Within r2SCAN, monoclinic Li$_2$TiS$_3$ [C2/m] is found to have an energy separation between the two highest valence bands of 0.00 eV.
Within r2SCAN+rVV10, triclinic C$_{16}$H$_{10}$Br$_{12}$ [P$\bar{1}$] is found to have an energy separation between the two highest valence bands of 0.56 eV.
monoclinic NaInGa$_2$I$_4$ [P2/m] was studied in r2SCAN+rVV10, where its energy separation between the two highest valence bands equals 2.13 eV.
cubic Ba$_4$As$_2$S [Fd$\bar{3}$m] was studied in r2SCAN+rVV10, where its energy separation between the two highest valence bands equals 0.00 eV.
trigonal ordered Ba$_{0.5}$Sr$_{0.5}$AgAs [P$\bar{3}$m1] was studied in r2SCAN+rVV10, where its energy separation between the two highest valence bands equals 0.00 eV.
Within r2SCAN+U, delafossite CuCoO$_2$ is found to have an energy separation between the two highest valence bands of 1.02 eV.
Within r2SCAN+rVV10, cubic Cs$_2$AgLaBr$_6$ [Fm$\bar{3}$m] is found to have an energy separation between the two highest valence bands of 0.00 eV.
rhombohedral GaTe [R3m] was studied in r2SCAN+rVV10, where its energy separation between the two highest valence bands equals 0.99 eV.
monoclinic Sr$_2$OClF [C2/m] was studied in r2SCAN, where its energy separation between the two highest valence bands equals 0.00 eV.
orthorhombic Pb$_2$SnS$_4$ [Cmmm] was studied in r2SCAN+rVV10, where its energy separation between the two highest valence bands equals 1.45 eV.
Within r2SCAN, cubic Bi$_3$ReO$_8$ [I2$_1$3] is found to have an energy separation between the two highest valence bands of 0.08 eV.
Within r2SCAN, AcTiTaO6 [C2] is found to have an energy separation between the two highest valence bands of 0.01 eV.